When the (010) surface of VW2Si6 (C2/m) (4.5 Å film) is calculated with DFT (PBEsol), the avg. NN distance rNN is 2.504 Å, the extent of the slab's atomic coordinates along the surface normal is 2.689 Å and the minimum atomic pair distance r_min is 2.488 Å.

We ran PBE+D3(BJ) on a 2D sheet of BiSb3Te6 (Cm) (1 layer) and found that its avg. NN distance rNN is 3.020 Å, its out-of-plane distance between the outermost atoms is 7.476 Å, its lattice parameter a is 4.263 Å and its b-axis length is 7.396 Å.

We ran DFT (PBEsol) on the (110) surface of AgCuAl2 (Pmmm) (8.2 Å film) and found that its avg. NN distance rNN is 2.592 Å, its extent of the slab's atomic coordinates along the surface normal is 6.330 Å and its minimum atomic pair distance r_min is 2.497 Å.

We ran DFT (PBEsol) on the (11-20) surface of sodium chromium disulfide (NaCrS2) (P-3m1) (3.5 Å film) and found that its avg. NN distance rNN is 2.384 Å, its extent of the slab's atomic coordinates along the surface normal is 2.236 Å and its minimum atomic pair distance r_min is 2.257 Å.

We ran DFT (PBE) on the (010) surface of CuTe2Br (P2_1/c) (7.2 Å film) and found that its avg. NN distance rNN is 2.511 Å, its extent of the slab's atomic coordinates along the surface normal is 6.580 Å and its minimum atomic pair distance r_min is 2.382 Å.

We ran DFT (PBEsol) on the (100) surface of CrFe4 (C2/m) (11.4 Å film) and found that its avg. NN distance rNN is 2.360 Å, its extent of the slab's atomic coordinates along the surface normal is 10.10 Å and its minimum atomic pair distance r_min is 2.282 Å.

We ran DFT (PBEsol) on the (100) surface of MgCu2O3 (Pmmn) (8.0 Å film) and found that its avg. NN distance rNN is 1.885 Å, its extent of the slab's atomic coordinates along the surface normal is 6.174 Å and its minimum atomic pair distance r_min is 1.811 Å.

When a 2D sheet of AsSbSe2Te (R3m) (2 layers) is calculated with PBE+D3(BJ), the avg. NN distance rNN is 2.776 Å, the out-of-plane distance between the outermost atoms is 16.32 Å and the average layer spacing d_avg is 9.386 Å.

We ran DFT (PBEsol) on the (110) surface of WMoSi4 (Cmme) (7.8 Å film) and found that its avg. NN distance rNN is 2.462 Å, its extent of the slab's atomic coordinates along the surface normal is 7.293 Å and its minimum atomic pair distance r_min is 2.358 Å.

We ran PBE+D3(BJ) on a 2D sheet of MgSnO2I2 (Pmm2) (1 layer) and found that its avg. NN distance rNN is 2.369 Å, its out-of-plane distance between the outermost atoms is 6.335 Å, its lattice parameter a is 3.623 Å and its b-axis length is 4.025 Å.

We ran PBE+D3(BJ) on a sheet of ZrSnSe4 (P2/m) (2 layers) and found that its avg. NN distance rNN is 2.690 Å, its out-of-plane distance between the outermost atoms is 9.313 Å and its average layer spacing d_avg is 6.101 Å.

We ran PBE+D3(BJ) on a 2D sheet of MoSSe (P6_3mc) (1 layer) and found that its avg. NN distance rNN is 2.447 Å, its out-of-plane distance between the outermost atoms is 3.245 Å and its lattice parameter a is 3.217 Å.

When the (11-20) surface of Al3PAs2 (P3m1) (7.9 Å film) is calculated with r2SCAN meta-GGA, the avg. NN distance rNN is 2.381 Å, the extent of the slab's atomic coordinates along the surface normal is 6.502 Å and the minimum atomic pair distance r_min is 2.315 Å.

When the (010) surface of FeCoAs2 (Pmn21) (5.2 Å film) is calculated with DFT (PBEsol) (remark: doubtful), the avg. NN distance rNN is 2.296 Å, the extent of the slab's atomic coordinates along the surface normal is 5.159 Å and the minimum atomic pair distance r_min is 2.281 Å.

We ran DFT (PBEsol) on the (010) surface of MgIn2Sb (Cm) (4.1 Å film) and found that its avg. NN distance rNN is 2.898 Å, its extent of the slab's atomic coordinates along the surface normal is 3.111 Å and its minimum atomic pair distance r_min is 2.846 Å.

When a 2D sheet of VSn4S10 (C2/m) (1 layer) is calculated with PBE+D3(BJ) (remark: doubtful: the cell's symmetry or starting geometry may have kept it from a lower structure), the avg. NN distance rNN is 2.512 Å.